First-principles data

amorphous-phase InGaZnO4, O atom (neighbours Zn at 1.98 Å (which has 4 O), In at 2.09 Å (5 O), In at 2.16 Å (5 O), In at 2.16 Å (5 O)), quenched sample no. 1, free of defects, convolved with a 1 eV broadening function, energies calibrated on the observed peak of ZnO by LAK with a full core hole on r²SCAN geometries (remark: not checked against measurements; a learned potential made the glass) -> peak cross-section of the O K-edge absorption (1st of 5 peaks) 0.94 Mb, peak cross-section of the O K-edge absorption (2nd of 5 peaks) 0.89 Mb, peak cross-section of the O K-edge absorption (3rd of 5 peaks) 0.67 Mb, peak cross-section of the O K-edge absorption (4th of 5 peaks) 0.53 Mb, peak cross-section of the O K-edge absorption (5th of 5 peaks) 0.41 Mb
cubic Laves phase Al2Lu by r²SCAN (remark: not checked against measurements) -> squared Drude plasma energy 18.9 eV²
a free-standing (010) film of 6 cation layers cut from monoclinic (P21/c) HfO2, with 2 H2O taken up on each face per 26 Å² cell by HSE06 on r²SCAN+rVV10 geometries (remark: not checked against measurements; sensitive to the arrangement of H) -> magnitude of the difference between its faces' vacuum levels 0.00 eV, change in ionisation energy from the bare film (from the bulk band edge, mean of both faces) -2.33 eV
molecular N2 interstitial defect in amorphous InGaO (In/Ga = 1/2), adjacent to a void, where the charge 0 state is an N2 molecule with one N bound to In (2.56 Å) and one bound to no metal, Fermi energy at the conduction band edge, relative to gaseous N2 by DD-PBE0 (remark: a learned potential made the glass; not checked against measurements; without dispersion; one site in one model) -> formation energy (charge 0) 1.24 eV
gas-phase dissociative electron attachment e⁻ + IrCp(CO)(OH2) → Ir(CO)(OH2)⁻ + Cp by B2GP-PLYP-D3(BJ)//ωB97X-D3(BJ) (remark: not checked against measurements) -> thermochemical threshold energy at 0 K 1.87 eV
amorphous-phase Ga2O3, Ga atom (neighbours O at 1.84, 1.89 and 1.90 Å; H at 1.56 Å; nearest metal Ga at 3.03 Å; 1.56 Å from the defect) at an O vacancy holding one H (charge +1; as H on metal; the missing O was bonded to 3 Ga; nearest metals Ga at 1.9 Å, Ga at 2.2 Å, Ga at 2.3 Å, Ga at 3.3 Å and Ga at 3.7 Å) by HSE06 ΔSCF on r²SCAN geometries (remark: not checked against measurements; a learned potential made the glass; without the cell's charged background, about 0.2 eV higher per unit of positive charge) -> core-level Ga 2p binding-energy shift (relative to its element's mean in the defect-free film) 0.25 eV
CHCCH(ads) on CoSi2(111) with Si termination and a precoverage of 16.1 Si/nm², cell cross-section 1.12 nm^2 by rev-vdW-DF2 -> shortest bond from adsorbate C to surface Si 1.89 Å, C-H bond length within the adsorbate 1.09 Å, longest C-C bond length within the adsorbate 1.32 Å
bare Mo(110) slab, reaction AcOH → C2H3O2* + H* (by C-H scission; AcOH = acetic acid), simulation cell cross-section 1.12 nm² by r²SCAN+rVV10 (remark: this method missed its lab check on barriers; the adsorbed molecule has a nearly broken bond) -> activation barrier (from the adsorbed state) 0.71 eV
wurtzite GaN (space group P6_3mc, no. 186), Sb incorporated on the Ga sublattice (Sb_Ga), net charge 0 e by r²SCAN (remark: such values missed their lab check) -> initial-state N 1s binding-energy shift from the perfect crystal (mean over 3 atoms 2.1 Å from the defect's centre) 0.35 eV, initial-state N 1s binding-energy shift from the perfect crystal (one atom 2.7 Å from the defect's centre) -1.22 eV, initial-state N 1s binding-energy shift from the perfect crystal (mean over 3 atoms 5.0 Å from the defect's centre) -0.51 eV
single adatom of Co on the Ru(0001) substrate capped with one pseudomorphic Ag layer by transition-state theory on r²SCAN+rVV10 (remark: not checked against measurements; the added element's arrangement is assumed; only a scale, as the barrier is under 3 kT) -> rate per path of hopping in the easiest direction (25 °C) 3.3e+11 s⁻¹, rate per path of hopping in the easiest direction (100 °C) 4.7e+11 s⁻¹, rate per path of hopping in the easiest direction (250 °C) 7.1e+11 s⁻¹, rate per path of hopping in the easiest direction (400 °C) 8.9e+11 s⁻¹
the aqueous equilibrium [TiCl3(OH)(H2O)2] + Cl⁻ + H⁺ ⇌ [TiCl4(H2O)2] + H2O by DLPNO-CCSD(T)/CBS//B3LYP-D4 plus ωB97M-V/SMD solvation with no outer waters and a literature proton hydration energy (remark: not checked against measurements, and ωB97M-V/SMD's mean absolute error on binding constants is 8.1 log units) -> log10 of the equilibrium constant at 25 °C 3.7
the first transition state in the aqueous cleavage of the Si-P bond of SiH2(OH)-PH2 (a cluster model of phosphorus-doped silicon) by HF, 3 further explicit waters, etchant at 1 mol/L, associative path; at this point: Si-F forms and 2 H transfers by B3LYP-D4/C-PCM -> Si-P distance (bond to the leaving group) 2.291 Å, magnitude of the imaginary frequency 541 cm-1, Si-F distance (forming bond) 1.910 Å, angle between the forming bond and the bond to the leaving group 85 degrees
OH-terminated α-cristobalite SiO2(101) bearing 4.9 single Si–OH groups per square nanometer, N atom (in C12H33N4Ti; bonded to H, 2 C and Ti) of reacted Ti(NEtMe)4 (turned into C12H33N4Ti (with H from the slab, on O)), adsorbate coverage of 0.61 per nm² by HSE06 ΔSCF on r²SCAN+rVV10 geometries (remark: its lab check passed, but had no case like this; other products may be lower) -> core-level N 1s binding energy (from the vacuum level of the adsorbate-free surface, calibrated to one measured line) 405.25 eV
β-CSi, Cd incorporated on the Si sublattice (Cd_Si), [defect] = 1×10²⁰ cm⁻³, q = -2, ignoring scattering from mobile carriers by r²SCAN + T-matrix and Boltzmann transport (remark: this method missed its lab check on dopants that give free carriers; may not be converged in the phonon mesh) -> lattice thermal conductivity at 300 K (with only the defect's mass change) 215 W/(m K)
amorphous In-Ga oxide (In:Ga = 3:1), O atom (bonded to 4 In; 3.22 Å from the defect) at an O vacancy holding one H (charge -1; as H on metal; the missing O was bonded to 3 In and 1 Ga; nearest metals Ga at 1.6 Å, In at 2.3 Å, In at 2.6 Å, In at 3.0 Å and In at 3.6 Å) by r²SCAN (remark: not checked against measurements; a learned potential made the glass; it may ionize in a larger cell; metals trap two of the electrons, and in HSE06 such forms are almost never as stable as charge +1; without the cell's charged background, about 0.2 eV higher per unit of positive charge; with the core hole its sign may differ) -> initial-state O 1s binding-energy shift (relative to its element's mean in the defect-free film) 0.00 eV, initial-state O 1s binding-energy shift (relative to the same atom without the defect) -0.19 eV
gas-phase reaction Hf(CH3)2Cp2 + C6H5OH → Hf(OC6H5)(CH3)Cp2 + CH4, second reactant: a molecular model of a phenolic hydroxyl; surface modeled: an oxidised carbon mask, or a resist by ωB97X-D3(BJ) -> reaction entropy at 298 K and 1 bar -45.2 J/(mol K), zero-point contribution to the reaction enthalpy -0.2 kJ/mol